Relaxed structures from a DFT study of one impact of a neutral 35 eV Ar atom on a rearranged form of amorphous Si3N4 with NH2 and NH; incident along the normal, aimed at a point 0.1 Å from the highest Si atom, on a line that passes 0.60 Å from H 0.7 Å above the top and 0.66 Å from N at the top

They can include metastable forms, forms that only their symmetry keeps from distorting, and reference structures, such as a clean host or a free molecule. Many lattices were held, and may come from another functional. Learned potentials proposed many of the starting structures, and made any amorphous part.

A slab after an impact (56 H, 92 N and 62 Si atoms), relaxed in r2SCAN with the first 54 atoms held:
210
Lattice="-10.1355 10.8538 0 -11.3213 -10.8538 0 0 0 24.2" pbc="T T F"
H -9.133 -6.306 2
H -8.54 4.547 2
H -11.556 -6.593 2.169
H -15.703 2.331 2.18
H -4.975 2.331 2.18
H -10.963 4.261 2.169
H -18.052 -3.519 2.398
H -7.324 -3.519 2.398
H -15.069 -2.802 2.417
H -4.34 -2.802 2.417
H -17.973 2.948 2.589
H -7.245 2.948 2.589
H -15.792 -0.397 2.727
H -5.063 -0.397 2.727
H -16.229 4.859 2.786
H -5.5 4.859 2.786
Si -10.314 -6.276 2.898
Si -9.721 4.578 2.898
H -9.366 -2.286 3.009
H -8.773 8.568 3.009
H -11.715 -9.051 3.179
H -11.122 1.802 3.179
N -7.587 -3.935 3.282
N -6.995 6.919 3.282
N -13.239 -4.598 3.483
H -19.083 -0.472 3.474
H -8.355 -0.472 3.474
Si -16.265 1.868 3.478
Si -5.536 1.868 3.478
N -17.746 2.662 3.536
N -7.018 2.662 3.536
N -12.646 6.255 3.483
H -10.863 -1.938 3.608
N -15.983 0.144 3.553
N -5.254 0.144 3.553
H -12.725 0.884 3.606
H -1.996 0.884 3.606
H -10.27 8.916 3.608
N -10.362 -4.662 3.706
Si -14.621 -3.364 3.714
Si -3.893 -3.364 3.714
N -9.769 6.191 3.706
N -13.318 0.096 3.828
N -2.59 0.096 3.828
Si -6.53 -5.104 3.882
Si -9.091 -3.468 3.867
Si -5.938 5.75 3.882
Si -8.498 7.385 3.867
N -11.715 -2.3 4.019
N -11.122 8.554 4.019
N -10.128 -7.307 4.276
N -9.535 3.546 4.276
N -18.792 -0.411 4.433
N -8.064 -0.411 4.433
Si -11.823 -4.004 4.272
Si -11.216 6.859 4.278
Si -11.43 -8.469 4.541
N -15.869 -4.262 4.511
Si -10.906 2.482 4.488
N -5.205 -4.169 4.555
Si -14.775 0.464 4.64
N -14.263 -2.074 4.748
Si -4.04 0.47 4.656
N -12.391 3.4 4.7
N -12.923 -7.551 4.801
Si -8.446 -7.431 4.78
Si -13.302 -5.838 4.827
N -3.549 -2.094 4.793
Si -12.774 -1.219 4.801
Si -2.04 -1.194 4.816
N -15.092 2.172 4.758
N -4.349 2.162 4.791
Si -7.848 3.438 4.778
Si -12.747 5.09 4.832
N -7.474 -5.983 5.076
N -6.858 4.833 5.084
Si -8.627 0.834 5.533
N -10.321 1.181 5.536
N -10.821 -9.78 5.602
N -9.035 -3.036 5.584
Si -19.221 0.763 5.628
Si -13.916 3.093 5.591
N -8.26 7.79 5.589
N -12.205 -4.871 5.741
Si -18.45 -1.638 5.686
Si -8.025 -1.592 5.673
Si -3.13 3.008 5.693
N -11.637 6.008 5.744
N -14.163 4.79 5.842
N -14.673 -6.128 5.881
N -7.755 2.226 5.987
N -18.424 2.264 6.013
Si -15.317 -1.852 6.12
Si -4.703 -1.821 6.068
Si -15.525 -4.618 6.193
Si -4.878 -4.591 6.225
N -16.943 -2.206 6.186
N -6.45 -2.002 6.15
N -14.96 -0.12 6.258
N -4.314 -0.139 6.292
N -1.702 -0.482 6.406
N -12.322 -0.568 6.474
Si -7.403 -5.763 6.789
N -18.663 -0.322 6.825
Si -6.662 4.981 6.815
N -8.641 -0.351 6.862
Si -10.71 0.16 6.935
N -14.695 -3.232 6.98
Si -0.168 0.088 6.955
N -13.347 2.244 6.959
N -4.225 -3.181 7.072
Si -13.664 0.575 7.097
N -2.608 2.092 7.103
N -16.912 -4.655 7.175
N -6.337 -4.522 7.207
Si -9.435 -3.859 7.154
Si -8.58 6.947 7.174
N -9.018 -5.55 7.294
Si -2.96 0.363 7.252
Si -12.126 -5.221 7.409
N -8.266 5.195 7.392
Si -11.368 5.647 7.395
H -5.58 0.664 7.466
N -6.001 3.557 7.492
Si -7.141 2.331 7.601
N -16.839 3.778 7.568
N -11.563 -6.842 7.715
Si -6.751 -2.909 7.666
Si -17.892 2.473 7.658
N -10.861 3.972 7.714
N -9.692 9.525 7.7
N -10.209 6.858 7.8
N -10.976 -4.038 7.898
Si -17.067 -3.043 8.016
H -16.025 1.263 8.009
Si -12.558 -8.235 8.142
N -6.362 0.919 8.098
Si -11.989 2.632 8.09
N -8.445 -2.832 8.191
H -5.313 3.699 8.221
N -11.535 -9.634 8.293
Si -7.386 -0.382 8.335
Si -17.772 -0.152 8.301
N -11.329 1.033 8.254
N -7.524 7.886 8.265
Si -9.946 -6.65 8.373
N -10.768 -1.394 8.447
N -16.953 1.307 8.423
H -16.281 3.979 8.39
Si -9.248 4.112 8.444
N -12.768 5.886 8.398
Si -13.468 7.426 8.536
Si -10.621 8.347 8.542
N -9.189 -8.19 8.604
N -13.399 -4.977 8.551
Si -14.296 -3.506 8.631
N -16.694 -1.408 8.649
Si -12.381 -0.77 8.59
N -8.466 2.556 8.693
N -12.234 8.59 8.71
N -6.315 -1.692 8.789
H -5.36 -1.336 8.791
N -13.795 0.169 8.77
Si -19.799 -1.618 8.925
N -3.33 0.044 8.92
H -13.061 5.051 8.921
H -13.764 -5.835 8.971
H -14.631 -0.396 8.963
Si -11.413 -2.935 9.089
N -13.008 -2.372 9.116
Si -10.075 -9.55 9.308
Si -9.332 -1.71 9.347
H -3.89 0.789 9.333
N -15.842 -3.609 9.37
N -19.138 -0.092 9.394
N -12.801 3.164 9.518
N -13.277 -7.76 9.645
H -16.478 -1.481 9.645
N -8.497 -0.236 9.622
H -16.039 -4.496 9.831
Si -2.974 -1.359 9.872
H -13.495 2.512 9.879
N -10.029 -6.057 10.003
N -4.038 -2.751 9.977
N -9.671 8.587 9.979
H -10.038 -5.053 10.134
Si -8.698 1.484 10.102
N -9.474 4.694 10.055
H -9.867 5.626 10.146
H -12.677 -7.193 10.242
H -2.395 2.364 10.199
H -4.994 -2.787 10.306
H -12.193 3.49 10.268
N -10.265 -2.725 10.399
H -10.976 1.3 10.535
H -9.307 -6.464 10.594
H -9.459 7.855 10.648
H -8.666 4.602 10.667
H -6.54 2.146 10.816
N -10.586 -9.312 10.929
N -10.125 1.569 11.018
H -9.96 -3.342 11.139
H -11.003 -8.425 11.193
N -7.466 1.979 11.191
N -2.461 -0.818 11.392
H -1.687 -0.155 11.406
H -10.265 2.448 11.509
H -20.038 1.257 11.624
H -2.332 -1.514 12.118
H -7.393 1.481 12.073
